1. amorphous 3:1:1 indium-gallium-zinc oxide, O atom (neighbours In at 2.11 Å (which has 6 O), In at 2.13 Å (4 O), In at 2.26 Å (5 O); 2.68 Å from the defect) at an O vacancy (charge +1; the missing O was bonded to 3 In; nearest metals In at 2.1 Å, In at 2.1 Å, In at 2.1 Å, Ga at 3.5 Å and In at 3.8 Å): DFT (r2SCAN) (remark: a learned potential made the glass; this form is never the stable one in HSE06) l = 0 component of the spin population in the atom's PAW augmentation sphere 0.008 electrons, p-orbital spin population in the atom's PAW sphere 0.072 electrons
2. Ir(111) with one top-layer Ir atom replaced by H, H sits at the side of the vacancy, whose formation is included: RPBE on rescaled rev-vdW-DF2 geometries (remark: the same calculation in rev-vdW-DF2 missed its lab check on pure metals) substitution energy (H taken from gaseous ½ H2, Ir returned to solid Ir) 1.07 eV, impurity segregation energy, E(this site) − E(same site type 4.4 Å deep) -0.95 eV
3. Si$_2$N$_2$O (amorphous), reaction Si-N + HBr → Si-Br + H-N of one molecule with one Si-N bond, at one 1.76 Å bond picked as typical, with the attacked Si bonded to 1 O and 3 N, and the leaving N to 3 Si at angles of 134° and 139° to the bond, in the product: r2SCAN+rVV10 (remark: a learned potential made the glass; the molecule splits at another bond first) QTAIM charge of the attacked Si center 2.99 e, Bader charge of the leaving nitrogen -1.97 e, partial charge (Bader) on the molecule's Br -0.66 e, Bader charge of the transferred hydrogen 0.43 e
4. organosilicate glass (SiCOH) with two methyl groups to three Si (modelled as Si27C18O45H54), one He atom, at one cell's bottleneck, centred 1.77 Å from the nearest atom of the undisturbed glass, closest contact He to H 2.18 Å: r2SCAN+rVV10 (remark: not checked against measurements; the glass is a bond-switching model) activation energy of permeability (peak of the lowest-barrier path across the glass, gas-phase reference) 0.08 eV, diffusion energy barrier ΔE$_{diff}$ (top of the easiest pathway through the glass, with the lowest-energy site as zero) 0.12 eV, zero-point energy (ZPE) correction to the energy barrier for permeation 0.02 eV
5. Br-precovered Mo(110) (3.6 × 10¹⁴ Br cm⁻²): H$_2$* → 2 H*, lateral cell area: 1.12 nm²: harmonic transition-state theory on RPBE//rev-vdW-DF2 log10 of the forward rate constant in s⁻¹ at 200 °C 12.8, log10 of the forward rate constant in s⁻¹ at 300 °C 12.9, log10 of the forward rate constant in s⁻¹ at 400 °C 12.9, log10(k$_{rev}$/s⁻¹) at 300 °C, per site at unit coverages 5.1, log10 of the reactive sticking coefficient at 300 °C, neglecting site blocking by the layer -0.9
6. antiparallel bilayer of boron phosphide on MoS2 in AbA Ac stacking, stacking written from the bottom layer up, anion sites capitalized, lattice mismatch fully accommodated by strain: r2SCAN+rVV10 (remark: not checked against measurements) energy relative to AbA Ba stacking 25.59 meV per unit cell, distance from the top atomic plane of the lower layer to the bottom atomic plane of the upper layer 3.747 Å, change in electrostatic potential from the bottom vacuum to the top vacuum 124.7 mV
7. RuAl (Pm-3m, no. 221), free-standing 2.95 nm thick (110) film, thickness: 14 atomic layers, adsorbate: F (ordered, top side only), coverage: 7.9 atoms/nm²: DFT (r2SCAN) (remark: magnetic here, unlike the bulk, perhaps spuriously; functionals differ widely on its moments) largest local magnetic moment on any atom 0.34 Bohr magnetons, minimum atomic magnetic moment m$_{min}$ (negative when opposite to the largest moment) -0.02 Bohr magnetons, signed sum of atomic magnetic moments in the 29-atom cell 0.40 Bohr magnetons
8. Ga on Al's site near the interface of amorphous Al2O3 on amorphous InGaZnO4, 0.3 Å into the amorphous InGaZnO4 from interface 1, at a site bonded to 5 O, Fermi level at the VBM of amorphous InGaZnO4, against α-Ga and fcc Al: hybrid DFT (HSE06) (remark: one site in one model; a hybrid's energy for a metal is a doubtful reference; not checked against measurements) formation energy of the 0 charge state 2.99 eV